Simulation summary

Task: estimate the MS0 result for Co2Cu2Al (I4/mmm) (remark: doubtful: it includes the strain energy of another functional's geometry).
Answer: energy of formation -0.2 eV/atom

Q: What does GAM give for monoclinic Sn2Pd2La (C2/m) (remark: doubtful: it relaxed to a cell whose proportions differ from the given one's by over 8%)?
A: The energy of formation is -0.6 eV/atom.

Q: What does DFT (PBEsol) give for trigonal BaSbBiO6 (P312)?
A: The energy of formation is -1.7 eV/atom.

Task: estimate the DFT (PBEsol) result for monoclinic InKSi2O6 (C2/c).
Answer: energy of formation -2.4 eV/atom

Q: What does DFT (LDA) give for cubic Cr3Ge (Pm-3n)?
A: The energy of formation is -0.2 eV/atom.

Task: estimate the rMS-RPBEl result for cubic RhIrTi2 (Fm-3m).
Answer: energy of formation -0.8 eV/atom

Task: estimate the hybrid DFT (HSE06) result for orthorhombic Zn3PdNi2Rh3Al3 (Imm2).
Answer: energy of formation -0.8 eV/atom

Q: What does hybrid DFT (HSE06) give for tetragonal Ag3Mg2Ca (P4/mmm)?
A: The energy of formation is -0.2 eV/atom.

Q: What does DFT (r2SCAN) give for monoclinic HgMgCd4Se5Te (Cm)?
A: The energy of formation is -0.7 eV/atom.

Q: What does DFT (LDA) give for Co3Sn2Ge2 (Immm) (remark: doubtful: it includes the strain energy of another functional's geometry)?
A: The energy of formation is -0.1 eV/atom.

Task: estimate the hybrid DFT (HSE06) result for tetragonal AgLiCu2Y4C2 (I4/mmm).
Answer: energy of formation -0.1 eV/atom

Task: estimate the r2SCAN+SOC result for trigonal GaZn2Ti3 (P-3m1).
Answer: energy of formation -0.3 eV/atom